MACE-MPA-0+D3(BJ) (machine-learned potential) gives alpha-Bi₂SeO₅ (Aem2, no. 39) (-0.8% uniaxial strain along [001]) a lowest zone-centre optic mode frequency (negative when imaginary) of -35.20 1/cm. HSE06 hybrid DFT predicts that Co₃Zn (P6̄m2, no. 187) has a lowest zone-centre optic mode frequency (negative when imaginary) of 16.47 1/cm. HSE06 hybrid DFT predicts that Ga₂MoWO₈F₂ (P4̄m2, no. 115) (-0.8% uniaxial strain along [100]) has a lowest zone-centre optic mode frequency (negative when imaginary) of -54.80 1/cm. GGA-PBEsol predicts that Au₂SbAsS₄ (P1, no. 1) (-3% biaxial strain in the (010) plane, other dimensions held) has a lowest zone-centre optic mode frequency (negative when imaginary) of 39.35 1/cm. r2SCAN meta-GGA gives Ti₄IrAg (P4/mmm, no. 123) a lowest zone-centre optic mode frequency (negative when imaginary) of 86.14 1/cm. GGA-PBEsol gives GeO2 (Ima2) a lowest zone-centre optic mode frequency (negative when imaginary) of 74.65 1/cm. r2SCAN meta-GGA gives ScNiF₆ (R3̄, no. 148) a lowest zone-centre optic mode frequency (negative when imaginary) of 119.0 1/cm. r²SCAN+rVV10 gives Si2Br (R-3m) a lowest zone-centre optic mode frequency (negative when imaginary) of 46.65 1/cm, a κ_l,avg (300 K) of 13.92 W/m·K, a κ_L (⊥ c, 300 K) of 20.31 W/m·K and a Tr(κ_L)/3 at 300 K with zero isotopic mass variance of 14.47 W/m·K.